* BaSrSnS4 (Ama2): WC (remark: doubtful: it includes the strain energy of another functional's geometry) formation energy referenced to the Ama2 phases of Sr2SnS4 and Ba2SnS4 -3.556 meV/atom